compound; space group; system; theory; result
CaIrO3; Cmcm; (100) surface, ending in CaIrO3 over CaIrO3; r2SCAN meta-GGA; "outer atoms move out from slab middle (Ir) -0.05 Å; outer atoms move out from slab middle (Ca) 0.05 Å"
Sr3AsN(121) slab; Pnma; Sr (out of 4 Sr) termination above 3 Sr (out of 4 Sr) and Sr; r²SCAN+rVV10; outer atoms move out from slab middle (Sr) -0.23 Å
orthorhombic WSnO4(010) slab; -; half a plane of Sn termination above O; r2SCAN meta-GGA; outer atoms move out from slab middle (Sn) -0.46 Å
Pb3O4; P42/mbc; (100) surface, ending in Pb (out of PbO2) over 2 O (out of PbO2) and Pb; r2SCAN meta-GGA; outer atoms move out from slab middle (Pb) -0.16 Å
CuSrO2(001) slab; Cmcm; CuSrO2 termination above CuSrO2; r2SCAN meta-GGA; "outer atoms move out from slab middle (Sr) -0.09 Å; outer atoms move out from slab middle (Cu) -0.05 Å"
ilmenite SnCdO3(01-12) slab; -; O termination above O and Cd; r2SCAN meta-GGA; outer atoms move out from slab middle (O) 0.00 Å
L12 YPd3; Pm-3m; (111) surface, ending in YPd3 over YPd3; r2SCAN meta-GGA; "outer atoms move out from slab middle (Pd) -0.06 Å; outer atoms move out from slab middle (Y) 0.00 Å"
Mn3Nd2Sb4S12(-131) slab; P-1; S termination above NdSb; r2SCAN meta-GGA; outer atoms move out from slab middle (S) 0.07 Å
Sr2Ag(AsO4)2; C2/m; (001) surface, ending in O over O and Sr; r2SCAN meta-GGA; outer atoms move out from slab middle (O) -0.06 Å
Te2SO7; Pmn21; (010) surface, ending in O over S (out of SO2), 2 O (out of SO2), O and 2 Te; r²SCAN+rVV10; outer atoms move out from slab middle (O) -0.15 Å
ThAs; Fm-3m; (100) surface, ending in ThAs over ThAs; r²SCAN+rVV10; "outer atoms move out from slab middle (Th) -0.16 Å; outer atoms move out from slab middle (As) 0.15 Å"
MoNaK2F6(100) slab; Fm-3m; half a plane of K2F2 termination above NaMoF4; r²SCAN+U; "outer atoms move out from slab middle (F) 0.05 Å; outer atoms move out from slab middle (K) -0.34 Å"
tetragonal CoRh2Sb(001) slab; -; half a plane of CoSb termination above 2 Rh; r2SCAN meta-GGA; "outer atoms move out from slab middle (Sb) -0.20 Å; outer atoms move out from slab middle (Co) -0.35 Å"
Al4Mg2Si5O18(111) slab; Cccm; half a plane of O termination above MgO; r2SCAN meta-GGA; outer atoms move out from slab middle (O) -0.05 Å
Zn5TeSe4(11-20) slab; R3m; Zn5TeSe4 termination above Zn5TeSe4; r2SCAN meta-GGA; "outer atoms move out from slab middle (Te) 0.48 Å; outer atoms move out from slab middle (Se) 0.06 Å"
In2Bi2Te5(0001) slab; P-3m1; Te termination above In; r²SCAN+rVV10; outer atoms move out from slab middle (Te) -0.04 Å
Ir4SrB4(130) slab; P42/n; B termination above B and Ir; r2SCAN meta-GGA; outer atoms move out from slab middle (B) -0.28 Å
MgGe(PO4)2; C2/m; (001) surface, ending in half a plane of Ge over O; r2SCAN meta-GGA; outer atoms move out from slab middle (Ge) -0.21 Å
NiLaSb(10-10) slab; P63/mmc; half a plane of La termination above NiSb; r2SCAN meta-GGA; outer atoms move out from slab middle (La) -0.14 Å
CuSrF6(10-11) slab; R-3m; half a plane of Sr termination above 2 F; r2SCAN meta-GGA; outer atoms move out from slab middle (Sr) -0.58 Å
GaZnPS(11-20) slab; R3m; GaZnPS termination above GaZnPS; r2SCAN meta-GGA; "outer atoms move out from slab middle (Zn) -0.43 Å; outer atoms move out from slab middle (Ga) -0.43 Å; outer atoms move out from slab middle (P) 0.24 Å; outer atoms move out from slab middle (S) 0.05 Å"
La5Ir2O12; C2/m; (001) surface, ending in half a plane of Ir over 2 O; r2SCAN meta-GGA; outer atoms move out from slab middle (Ir) -0.97 Å
KCN(101) slab; Pmmn; CN termination above K; r2SCAN meta-GGA; "outer atoms move out from slab middle (C) -0.18 Å; outer atoms move out from slab middle (N) -0.17 Å"
orthorhombic perovskite InBiO3(100) slab; Pna21; O termination above O and Bi; r2SCAN meta-GGA; outer atoms move out from slab middle (O) -0.19 Å
α-KHF2(112) slab; I4/mcm; F termination above K2H2F2; r2SCAN meta-GGA; outer atoms move out from slab middle (F) -0.17 Å
tetragonal YbC2(110) slab; -; YbC2 termination above YbC2; r2SCAN meta-GGA; "outer atoms move out from slab middle (C) 0.07 Å; outer atoms move out from slab middle (Yb) -0.11 Å"
NiTaB2(001) slab; Pnma; B termination above Ta; r2SCAN meta-GGA; outer atoms move out from slab middle (B) -0.04 Å
PtNi2(001) slab; C2/m; half a plane of Ni termination above Pt; r2SCAN meta-GGA; outer atoms move out from slab middle (Ni) -0.32 Å
RhSrTeO6(0001) slab; P312; half a plane of Sr termination above 3 O; r2SCAN meta-GGA; outer atoms move out from slab middle (Sr) -0.48 Å
Pd9Mn7(101) slab; I4/mmm; half a plane of Mn2Pd2 termination above 2 Pd; r2SCAN meta-GGA; "outer atoms move out from slab middle (Pd) -0.19 Å; outer atoms move out from slab middle (Mn) -0.14 Å"
Pd3Sr2Ge(0001) slab; R-3m; half a plane of Ge termination above Sr; r2SCAN meta-GGA; outer atoms move out from slab middle (Ge) -0.40 Å
GaNaH4(001) slab; Cmcm; H termination above NaGaH2; r2SCAN meta-GGA; outer atoms move out from slab middle (H) 0.03 Å